Relaxed structures from a DFT study of a Ga vacancy near the interface of SiO2 on the polar faces of GaN

They can include metastable forms and reference structures, such as a clean host or a free molecule. Learned potentials proposed many of the starting structures, and made any amorphous part.

A periodic cell (Ga78H6N75O73Si33, charge +3), relaxed in r2SCAN:
265
Lattice="11.4786 0 0 -0.4415 11.4701 0 0.483 -0.349 25.1699" pbc="T T T"
N 2.294 8.847 0.434
N 8.427 7.187 0.485
N 4.571 11.091 0.617
N 9.325 4.15 0.694
N 6.224 4.864 0.731
N 3.22 5.705 0.688
N 5.381 7.997 0.688
N 1.004 3.431 0.817
N 0.103 6.471 0.804
N 10.696 9.572 0.822
N 7.699 10.335 0.848
N 1.869 0.431 0.861
N 10.288 1.18 0.905
N 7.162 1.904 0.903
N 4.09 2.704 0.963
Ga 10.188 7.76 1.145
Ga 11.083 4.657 1.24
Ga 7.977 5.42 1.24
Ga 1.932 7.063 1.179
Ga 4.053 9.335 1.222
Ga 3.702 0.867 1.336
Ga 7.163 8.536 1.304
Ga 1.021 10.067 1.321
Ga 6.729 0.091 1.375
Ga 8.937 2.4 1.424
Ga 2.751 3.979 1.416
Ga 4.983 6.184 1.361
Ga 0.544 1.673 1.484
Ga 5.854 3.175 1.517
Ga 9.423 10.885 1.481
N 8.036 5.486 3.249
N 1.913 7.014 3.213
N 10.208 7.787 3.218
N 3.658 0.872 3.336
N 2.743 3.957 3.35
N 11.118 4.674 3.285
N 4.965 6.24 3.303
Ga 0.107 6.497 3.307
N 7.158 8.522 3.278
N 4.031 9.281 3.274
N 1.011 10.027 3.32
N 6.715 0.096 3.352
N 0.563 1.653 3.419
N 8.919 2.42 3.391
N 5.842 3.18 3.44
N 9.39 10.833 3.421
Ga 1.902 0.357 3.942
Ga 9.339 4.225 3.917
Ga 8.471 7.246 3.898
Ga 5.381 8.022 3.914
Ga 10.716 9.539 3.92
Ga 10.265 1.162 4.001
Ga 7.15 1.88 3.993
Ga 4.058 2.665 3.998
Ga 0.998 3.451 3.955
Ga 6.284 4.985 3.974
Ga 3.207 5.733 3.998
Ga 2.296 8.734 3.96
Ga 7.602 10.301 3.956
Ga 4.507 11.053 3.96
N 1.893 0.35 5.914
N 7.131 1.891 5.94
N 1.012 3.434 5.904
N 9.348 4.244 5.891
N 6.313 4.995 5.931
N 3.261 5.708 5.876
N 8.484 7.268 5.887
N 5.388 8.028 5.903
N 10.723 9.583 5.895
N 7.605 10.311 5.93
N 4.492 11.034 5.939
N 10.275 1.18 5.965
N 4.053 2.662 5.962
N 2.245 8.679 6.094
Ga 8.873 2.412 6.53
Ga 5.827 3.215 6.545
Ga 2.764 4.041 6.539
Ga 4.923 6.24 6.547
Ga 9.352 10.877 6.55
Ga 6.708 0.109 6.574
Ga 3.647 0.881 6.569
Ga 0.602 1.628 6.568
Ga 11.058 4.354 6.622
Ga 8.027 5.502 6.601
Ga 7.111 8.553 6.581
Ga 4.121 9.273 6.639
Ga 0.935 10.146 6.646
N 1.602 7.579 6.701
Ga 9.992 8.054 6.659
N 1.681 7.445 7.97
N 6.758 0.146 8.532
N 3.634 0.895 8.523
N 0.6 1.697 8.521
N 8.916 2.465 8.454
N 5.84 3.234 8.503
N 2.707 4.018 8.504
N 11.142 4.717 8.453
N 4.998 6.286 8.542
N 10.216 7.836 8.504
N 7.179 8.562 8.543
N 9.421 10.823 8.496
N 8.038 5.52 8.556
N 4.156 9.335 8.583
N 0.978 10.162 8.587
Ga 0.116 6.538 8.892
Ga 10.262 1.187 9.035
Ga 7.158 1.95 9.149
Ga 4.066 2.696 9.082
Ga 2.365 8.938 9.144
Ga 0.994 3.456 9.24
Ga 9.342 4.218 9.154
Ga 8.463 7.288 9.244
Ga 7.661 10.352 9.194
Ga 4.556 11.157 9.177
Ga 1.903 0.456 9.289
Ga 6.296 4.969 9.256
Ga 3.436 5.564 9.299
Ga 5.458 8.034 9.266
Ga 10.729 9.594 9.275
N 0.264 6.544 10.748
N 10.236 1.194 10.901
N 3.989 2.778 10.963
N 7.131 1.968 11.09
N 9.373 4.218 11.064
N 3.241 5.772 11.133
N 2.377 8.813 11.055
N 7.745 10.375 11.13
N 4.535 11.165 11.144
N 0.905 3.442 11.228
N 8.517 7.282 11.183
N 1.935 0.437 11.31
N 6.228 4.964 11.256
N 5.487 8.064 11.264
N 10.793 9.5 11.27
Ga 4.132 9.358 11.545
Ga 11.124 4.87 11.58
Ga 6.81 0.175 11.742
Ga 8.927 2.428 11.688
Ga 10.371 7.599 11.663
Ga 9.529 10.927 11.723
Ga 3.765 1.07 11.809
Ga 0.419 1.573 11.771
Ga 5.729 3.127 11.765
Ga 2.717 3.986 11.848
Ga 8.03 5.46 11.785
Ga 1.894 7.028 11.755
Ga 7.283 8.634 11.93
Ga 1.102 10.06 11.936
Ga 4.955 6.282 12.015
O 10.658 6.104 12.986
O 10.99 0.365 13.189
O 4.898 2.043 13.212
H 1.646 6.948 13.254
O 8.938 1.987 13.435
H 2.743 3.966 13.364
O 6.217 11.279 13.464
O 8.241 5.307 13.551
O 1.544 9.79 13.645
O 7.435 8.928 13.71
O 4.852 6.335 13.812
Si 9.665 5.604 14.226
Si 9.839 0.949 14.279
Si 7.102 10.349 14.44
O 8.539 11.115 14.725
Si 5.003 2.44 14.832
O 6.108 3.647 14.832
O 3.219 8.084 14.819
O 10.252 4.263 14.869
Si 2.444 9.501 14.948
O 3.596 10.655 14.966
Si 3.965 6.68 15.133
O 3.555 2.94 15.329
O 2.841 5.503 15.318
O 9.686 6.843 15.253
O 10.606 1.707 15.468
O 5.482 1.211 15.745
O 1.037 3.495 15.674
O 6.139 10.248 15.745
Si 10.944 3.235 15.921
Si 2.534 4.038 15.95
O 7.415 5.874 15.984
Si 4.773 11.095 16.006
Si 6.819 4.348 16.128
O 1.584 9.529 16.294
Si 8.567 6.966 16.417
O 4.808 6.827 16.536
O 8.245 8.545 16.62
O 7.948 3.328 16.661
O 10.556 9.88 16.847
O 5.65 4.477 17.247
O 10.381 3.415 17.437
O 2.662 4.127 17.529
Si 0.542 9.579 17.509
Si 9.075 9.66 17.48
O 4.247 10.827 17.503
O 8.167 10.987 17.659
Si 5.304 5.958 17.844
O 9.157 6.483 17.841
Si 8.852 3.23 18.018
O 0.551 8.151 18.294
O 0.974 10.773 18.534
O 6.642 6.454 18.654
O 8.618 1.837 18.781
Si 2.792 4.88 18.936
O 4.106 5.835 18.913
Si 4.924 -0.169 19.038
Si 8.061 0.334 18.968
Si 8.17 5.987 19.035
O 9.414 9.195 19.002
O 6.47 0.278 19.125
O 8.377 4.378 19.065
O 1.5 5.806 19.232
O 4.045 1.166 19.323
Si 1.02 7.305 19.598
Si 1.238 -0.129 20.049
O 2.965 3.673 19.975
O 4.083 10.044 20.014
O 1.656 1.424 20.241
O 2.281 8.076 20.249
Si 3.141 2.107 20.291
Si 9.468 10.109 20.349
O 8.202 11.106 20.319
O 8.627 6.631 20.436
O 10.748 11.081 20.489
O 11.264 7.145 20.665
Si 2.904 9.401 20.933
O 1.749 10.523 21.071
Si 9.789 7.376 21.277
O 9.489 8.958 21.478
O 3.906 2.183 21.718
O 5.349 0.031 22.315
O 3.242 8.937 22.477
Si 4.809 1.453 22.808
O 9.665 6.743 22.808
O 5.718 8.945 23.41
O 4.917 4.463 23.451
O 6.013 2.21 23.61
O 9.754 2.201 23.603
O 8.343 4.406 23.617
O 11.055 4.565 23.62
O 2.308 5.011 23.565
O 6.948 6.542 23.645
O 1.104 7.627 23.552
O 7.773 -0.255 23.825
O 1.111 1.181 23.758
O 4.246 6.897 23.798
O 8.296 8.616 23.826
Si 2.277 8.695 23.759
O 9.904 10.624 23.846
Ga 5.589 10.685 23.753
Ga 6.584 3.977 23.933
Ga 0.755 5.881 23.886
Si 8.505 7.029 23.895
O 1.584 10.168 23.888
O 3.701 0.963 23.972
Si 9.752 3.736 24.03
Ga 10.84 0.871 24.076
Si 3.773 5.355 24.051
Si 5.712 7.54 24.073
Si 8.427 10.149 24.234
Si 2.294 0.244 24.256
H 7.609 1.521 25.045
H 1.515 2.994 24.964
H 11.138 9.386 24.977
H 4.675 2.373 25.117

A periodic cell (Ga78H6N75O73Si33, charge +4, net moment 1 μB), relaxed in r2SCAN:
265
Lattice="11.4786 0 0 -0.4415 11.4701 0 0.483 -0.349 25.1699" pbc="T T T"
N 2.287 8.892 0.418
N 8.409 7.214 0.481
N 4.564 11.143 0.597
N 9.308 4.184 0.708
N 3.197 5.748 0.716
N 5.371 8.013 0.693
N 1.859 0.484 0.84
N 0.998 3.474 0.839
N 6.201 4.907 0.756
N 0.086 6.516 0.84
N 10.676 9.608 0.788
N 7.687 10.362 0.836
N 10.277 1.213 0.895
N 7.151 1.943 0.896
N 4.067 2.756 0.986
Ga 10.161 7.806 1.128
Ga 11.067 4.692 1.233
Ga 7.96 5.455 1.244
Ga 1.914 7.119 1.159
Ga 4.06 9.383 1.182
Ga 3.688 0.906 1.314
Ga 7.152 8.565 1.294
Ga 0.997 10.122 1.27
Ga 6.726 0.127 1.354
Ga 8.927 2.429 1.421
Ga 4.956 6.219 1.385
Ga 0.529 1.707 1.474
Ga 5.844 3.206 1.515
Ga 2.732 4.03 1.451
Ga 9.411 10.918 1.465
N 1.885 7.092 3.224
N 10.175 7.828 3.2
N 4.064 9.338 3.208
N 6.723 0.134 3.336
N 3.646 0.912 3.329
N 11.104 4.715 3.295
N 8.007 5.513 3.263
Ga 0.075 6.546 3.256
N 7.143 8.546 3.274
N 0.98 10.092 3.254
N 0.551 1.693 3.414
N 8.914 2.451 3.39
N 5.832 3.209 3.444
N 2.728 4.024 3.418
N 4.903 6.265 3.373
N 9.381 10.861 3.409
Ga 1.885 0.392 3.932
Ga 9.325 4.255 3.917
Ga 8.455 7.274 3.897
Ga 5.37 8.067 3.905
Ga 2.315 8.855 3.87
Ga 10.711 9.567 3.895
Ga 7.598 10.327 3.942
Ga 4.517 11.1 3.931
Ga 10.254 1.184 3.991
Ga 7.151 1.908 3.988
Ga 4.055 2.691 3.984
Ga 0.963 3.481 3.963
Ga 6.261 5.009 3.981
Ga 3.121 5.821 3.978
N 2.387 9.04 5.818
N 1.883 0.367 5.912
N 7.133 1.914 5.938
N 0.986 3.432 5.916
N 9.329 4.252 5.896
N 6.247 5.013 5.946
N 8.467 7.266 5.888
N 5.388 8.038 5.904
N 10.735 9.564 5.877
N 7.613 10.318 5.922
N 4.533 11.094 5.918
N 10.264 1.175 5.959
N 4.057 2.695 5.953
N 3.067 5.865 6.092
Ga 8.876 2.412 6.539
Ga 9.368 10.864 6.544
Ga 6.736 0.128 6.575
Ga 3.642 0.874 6.563
Ga 0.578 1.604 6.571
Ga 5.838 3.214 6.574
Ga 2.718 3.872 6.622
Ga 11.035 4.364 6.645
Ga 8.009 5.503 6.613
Ga 9.984 8.047 6.644
Ga 7.12 8.568 6.585
Ga 4.13 9.321 6.585
Ga 0.979 10.085 6.595
Ga 4.997 6.301 6.658
N 1.956 6.418 6.711
N 1.958 6.62 7.97
N 6.774 0.119 8.532
N 3.646 0.865 8.518
N 0.604 1.651 8.523
N 8.919 2.432 8.46
N 5.851 3.209 8.516
N 2.726 3.94 8.526
N 11.13 4.662 8.482
N 10.263 7.796 8.476
N 7.198 8.544 8.544
N 4.15 9.292 8.546
N 9.445 10.788 8.491
N 8.041 5.49 8.56
N 5.038 6.266 8.587
N 1.008 10.071 8.562
Ga 0.127 6.484 8.905
Ga 10.264 1.155 9.045
Ga 4.085 2.671 9.114
Ga 7.167 1.926 9.166
Ga 9.337 4.184 9.173
Ga 3.324 5.662 9.198
Ga 8.481 7.256 9.242
Ga 7.684 10.329 9.203
Ga 4.578 11.141 9.18
Ga 1.912 0.431 9.288
Ga 0.991 3.411 9.264
Ga 6.293 4.944 9.291
Ga 5.479 8.021 9.29
Ga 2.43 9.076 9.278
Ga 10.747 9.552 9.277
N 0.279 6.525 10.754
N 10.247 1.173 10.907
N 4.005 2.749 10.98
N 7.141 1.945 11.1
N 9.38 4.195 11.079
N 3.243 5.763 11.081
N 2.416 8.814 11.129
N 7.762 10.351 11.135
N 4.549 11.146 11.139
N 0.916 3.417 11.24
N 8.536 7.259 11.175
N 1.944 0.41 11.308
N 6.239 4.937 11.272
N 5.508 8.048 11.274
N 10.809 9.476 11.268
Ga 11.134 4.846 11.594
Ga 4.188 9.353 11.637
Ga 8.937 2.406 11.7
Ga 10.386 7.574 11.675
Ga 9.541 10.905 11.73
Ga 6.83 0.154 11.753
Ga 3.78 1.049 11.826
Ga 0.428 1.552 11.784
Ga 5.742 3.104 11.792
Ga 2.741 3.988 11.828
Ga 8.038 5.441 11.798
Ga 1.914 6.989 11.767
Ga 7.309 8.605 11.941
Ga 4.944 6.25 11.993
Ga 1.093 10.053 11.981
O 10.668 6.089 12.989
O 10.995 0.34 13.194
O 4.918 2.007 13.221
H 2.781 3.986 13.345
H 1.649 6.936 13.262
O 8.92 1.938 13.436
O 6.182 11.163 13.445
O 8.25 5.301 13.561
O 7.466 8.87 13.722
O 1.514 9.787 13.684
O 4.841 6.33 13.788
Si 9.677 5.587 14.236
Si 9.835 0.916 14.287
Si 7.103 10.287 14.449
O 8.529 11.08 14.713
Si 5.016 2.421 14.842
O 6.115 3.633 14.827
O 10.263 4.231 14.848
O 3.212 8.069 14.805
Si 2.444 9.488 14.968
O 3.602 10.635 14.961
Si 3.961 6.662 15.119
O 3.564 2.917 15.327
O 2.841 5.48 15.296
O 9.707 6.82 15.265
O 10.6 1.681 15.469
O 5.506 1.185 15.738
O 1.044 3.46 15.655
O 6.138 10.208 15.75
Si 10.951 3.211 15.914
Si 2.536 4.018 15.937
O 7.422 5.869 15.981
Si 4.78 11.073 16.006
Si 6.826 4.342 16.124
O 1.602 9.517 16.321
Si 8.576 6.959 16.418
O 4.808 6.812 16.517
O 8.258 8.542 16.606
O 7.956 3.324 16.654
O 10.56 9.887 16.84
O 5.652 4.469 17.238
O 10.388 3.406 17.427
O 2.652 4.124 17.514
Si 0.538 9.586 17.518
Si 9.079 9.661 17.473
O 4.242 10.821 17.5
O 8.162 10.982 17.65
Si 5.303 5.95 17.833
O 9.158 6.486 17.847
Si 8.858 3.225 18.012
O 0.535 8.162 18.308
O 0.966 10.788 18.533
O 6.639 6.444 18.648
O 8.624 1.832 18.774
Si 2.782 4.883 18.919
O 4.099 5.834 18.895
Si 4.92 -0.164 19.033
Si 8.057 0.332 18.958
Si 8.167 5.981 19.034
O 9.417 9.198 18.996
O 6.466 0.284 19.115
O 8.384 4.374 19.06
O 1.491 5.809 19.215
O 4.038 1.169 19.317
Si 1.015 7.305 19.596
O 2.948 3.679 19.96
O 4.08 10.051 20.014
Si 1.23 -0.121 20.051
O 2.283 8.069 20.247
O 1.657 1.427 20.259
Si 3.139 2.118 20.283
Si 9.464 10.113 20.341
O 8.192 11.102 20.312
O 8.623 6.626 20.439
O 10.739 11.092 20.491
O 11.268 7.139 20.676
Si 2.897 9.402 20.919
O 1.735 10.515 21.065
Si 9.786 7.379 21.269
O 9.486 8.961 21.471
O 3.92 2.224 21.702
O 5.328 0.066 22.314
O 3.236 8.944 22.469
Si 4.811 1.498 22.802
O 9.663 6.756 22.811
O 5.697 8.973 23.442
O 4.881 4.458 23.497
O 6.027 2.239 23.608
O 9.729 2.236 23.615
O 8.33 4.451 23.645
O 2.281 5.047 23.597
O 6.933 6.562 23.634
O 1.077 7.676 23.568
O 1.095 1.23 23.747
O 11.048 4.591 23.655
Si 2.265 8.738 23.745
Ga 5.585 10.723 23.737
O 7.769 -0.227 23.813
O 4.239 6.91 23.804
O 8.286 8.635 23.819
O 9.896 10.652 23.834
Ga 6.569 4.009 23.936
Ga 0.729 5.929 23.863
Si 8.493 7.046 23.884
O 1.593 10.219 23.873
O 3.692 1.035 23.971
Si 9.736 3.767 24.045
Ga 10.825 0.902 24.057
Si 3.751 5.38 24.07
Si 5.701 7.557 24.074
Si 2.288 0.301 24.235
Si 8.419 10.17 24.217
H 11.099 9.42 24.944
H 7.598 1.567 25.037
H 1.53 3.048 24.985
H 4.623 2.444 25.138

A periodic cell (Ga78H6N75O73Si33, charge +4, net moment 1 μB), relaxed in r2SCAN:
265
Lattice="11.4786 0 0 -0.4415 11.4701 0 0.483 -0.349 25.1699" pbc="T T T"
N 2.276 8.83 0.432
N 8.427 7.174 0.498
N 4.569 11.073 0.609
N 9.346 4.147 0.688
N 6.232 4.849 0.743
N 0.065 6.452 0.689
N 5.386 7.991 0.679
N 0.971 3.421 0.824
N 3.194 5.715 0.755
N 10.693 9.537 0.839
N 7.7 10.325 0.849
N 1.862 0.417 0.86
N 10.284 1.155 0.9
N 7.165 1.894 0.894
N 4.096 2.681 0.959
Ga 7.996 5.406 1.232
Ga 1.812 7.063 1.15
Ga 10.207 7.714 1.211
Ga 4.04 9.318 1.188
Ga 3.694 0.839 1.313
Ga 2.726 3.925 1.338
Ga 11.085 4.701 1.298
Ga 5.012 6.188 1.3
Ga 7.179 8.525 1.291
Ga 1.011 10.053 1.318
Ga 6.732 0.079 1.355
Ga 8.948 2.394 1.404
Ga 0.529 1.653 1.478
Ga 5.863 3.156 1.508
Ga 9.429 10.861 1.475
N 1.826 7.017 3.234
N 10.21 7.758 3.226
N 6.717 0.091 3.342
N 3.647 0.861 3.333
N 11.111 4.675 3.282
N 8.027 5.474 3.252
N 4.962 6.241 3.322
N 7.155 8.514 3.272
N 4.039 9.272 3.265
N 1.02 10.006 3.337
N 0.562 1.63 3.42
N 8.918 2.402 3.378
N 5.838 3.168 3.439
N 2.732 3.933 3.358
N 9.397 10.813 3.417
Ga 3.167 5.742 3.497
Ga 0.049 6.477 3.821
Ga 0.95 3.431 3.942
Ga 9.336 4.201 3.92
Ga 6.295 4.964 3.946
Ga 8.471 7.242 3.907
Ga 5.396 8.044 3.897
Ga 2.319 8.728 3.943
Ga 10.714 9.513 3.935
Ga 7.611 10.298 3.943
Ga 4.515 11.054 3.934
Ga 1.892 0.334 3.959
Ga 10.255 1.139 3.997
Ga 7.163 1.867 3.989
Ga 4.067 2.638 3.963
N 11.328 6.424 5.775
N 1.885 0.318 5.938
N 7.135 1.905 5.939
N 4.06 2.673 5.939
N 0.956 3.419 5.894
N 9.335 4.205 5.891
N 6.27 4.986 5.916
N 8.462 7.267 5.894
N 5.411 8.061 5.896
N 10.739 9.546 5.909
N 7.616 10.329 5.919
N 4.515 11.063 5.922
N 10.254 1.143 5.96
N 2.302 8.603 6.149
Ga 8.904 2.419 6.536
Ga 11.104 4.66 6.521
Ga 10.214 7.816 6.532
Ga 6.743 0.13 6.583
Ga 3.633 0.836 6.584
Ga 0.54 1.595 6.571
Ga 5.845 3.197 6.575
Ga 8.08 5.488 6.587
Ga 7.216 8.585 6.586
Ga 9.389 10.815 6.556
Ga 2.632 3.647 6.659
Ga 5.306 6.376 6.704
Ga 4.198 9.341 6.661
Ga 0.941 10.077 6.681
N 2.328 7.382 6.783
N 2.142 7.3 8.058
N 11.134 4.703 8.449
N 6.756 0.154 8.535
N 3.631 0.925 8.525
N 0.6 1.698 8.522
N 8.91 2.454 8.461
N 5.839 3.244 8.509
N 2.702 4.034 8.485
N 8.027 5.519 8.547
N 10.243 7.838 8.473
N 7.183 8.577 8.544
N 9.424 10.82 8.503
N 5.015 6.306 8.558
N 4.153 9.363 8.581
N 0.976 10.158 8.618
Ga 10.257 1.181 9.045
Ga -0.047 6.482 9.005
Ga 4.076 2.729 9.117
Ga 9.339 4.203 9.147
Ga 3.256 5.764 9.133
Ga 7.163 1.954 9.165
Ga 8.475 7.301 9.226
Ga 2.352 8.967 9.192
Ga 7.669 10.368 9.208
Ga 4.555 11.188 9.198
Ga 1.895 0.462 9.306
Ga 0.939 3.462 9.251
Ga 6.287 4.967 9.294
Ga 5.468 8.084 9.3
Ga 10.717 9.577 9.279
N 0.26 6.56 10.805
N 10.236 1.208 10.909
N 3.982 2.798 10.974
N 3.221 5.82 11.019
N 7.122 1.985 11.1
N 9.368 4.232 11.066
N 2.382 8.84 11.094
N 7.741 10.391 11.139
N 4.529 11.19 11.15
N 0.903 3.458 11.234
N 8.515 7.296 11.172
N 1.932 0.452 11.324
N 6.219 4.978 11.262
N 5.482 8.09 11.268
N 10.785 9.509 11.284
Ga 11.114 4.871 11.627
Ga 4.134 9.391 11.592
Ga 8.923 2.441 11.696
Ga 10.355 7.623 11.712
Ga 9.526 10.941 11.736
Ga 6.809 0.192 11.759
Ga 3.755 1.092 11.831
Ga 0.415 1.585 11.79
Ga 5.723 3.142 11.791
Ga 2.723 4.05 11.8
Ga 8.025 5.479 11.787
Ga 1.914 7.042 11.773
Ga 7.285 8.645 11.939
Ga 4.919 6.293 11.974
Ga 1.088 10.077 11.963
O 10.64 6.119 13.01
O 10.983 0.382 13.198
O 4.888 2.049 13.213
H 2.794 4.113 13.316
H 1.675 6.917 13.267
O 8.911 1.979 13.435
O 6.18 11.242 13.461
O 8.219 5.332 13.552
O 7.432 8.917 13.719
O 1.505 9.793 13.67
O 4.797 6.346 13.769
Si 9.637 5.614 14.247
Si 9.821 0.954 14.288
Si 7.086 10.337 14.449
O 8.521 11.113 14.713
Si 4.982 2.45 14.84
O 6.089 3.655 14.832
O 3.198 8.092 14.821
O 10.218 4.258 14.864
Si 2.425 9.509 14.964
O 3.583 10.658 14.959
Si 3.941 6.682 15.119
O 3.526 2.948 15.308
O 2.818 5.507 15.317
O 9.674 6.848 15.275
O 10.579 1.712 15.478
O 5.464 1.216 15.741
O 1.009 3.505 15.66
O 6.123 10.251 15.752
Si 10.92 3.242 15.926
Si 2.507 4.043 15.946
O 7.412 5.866 15.993
Si 4.756 11.1 16.006
Si 6.805 4.344 16.137
O 1.58 9.545 16.316
Si 8.552 6.969 16.438
O 4.805 6.82 16.509
O 8.227 8.549 16.634
O 7.927 3.317 16.666
O 10.542 9.879 16.848
O 5.631 4.475 17.248
O 10.359 3.428 17.44
O 2.632 4.119 17.525
Si 0.524 9.582 17.521
Si 9.064 9.663 17.49
O 4.225 10.838 17.501
O 8.157 10.989 17.665
Si 5.285 5.961 17.833
O 9.139 6.489 17.862
Si 8.832 3.23 18.024
O 0.537 8.149 18.294
O 0.943 10.775 18.552
O 6.619 6.456 18.652
O 8.608 1.838 18.791
Si 2.771 4.88 18.93
O 4.077 5.845 18.891
Si 4.91 -0.166 19.038
Si 8.048 0.335 18.973
Si 8.143 5.987 19.046
O 9.412 9.203 19.012
O 6.456 0.279 19.125
O 8.348 4.378 19.068
O 1.48 5.803 19.236
O 4.031 1.165 19.335
Si 1 7.303 19.598
O 2.959 3.677 19.973
O 4.07 10.04 20.006
Si 1.22 -0.125 20.068
O 1.639 1.429 20.255
Si 3.124 2.111 20.295
O 2.258 8.076 20.258
O 8.187 11.107 20.327
Si 9.453 10.11 20.363
O 8.597 6.624 20.454
O 10.736 11.078 20.527
O 11.24 7.146 20.662
Si 2.892 9.402 20.926
O 1.745 10.531 21.081
Si 9.769 7.373 21.278
O 9.458 8.952 21.488
O 3.887 2.189 21.728
O 5.342 0.03 22.295
O 3.245 8.945 22.474
Si 4.795 1.444 22.8
O 9.668 6.737 22.817
O 5.71 8.927 23.393
O 4.895 4.429 23.541
O 11.046 4.515 23.534
O 1.111 7.605 23.499
O 6.004 2.192 23.612
O 9.718 2.167 23.632
O 8.341 4.391 23.629
O 2.289 4.995 23.613
O 6.948 6.516 23.647
Si 2.256 8.686 23.73
Ga 5.59 10.67 23.716
O 7.769 -0.273 23.828
O 1.104 1.176 23.762
Ga 0.705 5.864 23.85
O 4.247 6.878 23.813
O 8.272 8.593 23.843
O 9.904 10.596 23.847
Ga 6.59 3.953 23.922
Si 8.509 7.008 23.904
O 1.56 10.153 23.89
O 3.698 0.938 23.974
Si 9.759 3.714 24.018
Ga 10.832 0.847 24.063
Si 3.749 5.352 24.078
Si 5.717 7.525 24.055
Si 2.282 0.228 24.248
Si 8.426 10.129 24.232
H 7.614 1.514 25.036
H 1.451 2.993 24.969
H 11.137 9.327 24.992
H 4.702 2.345 25.112
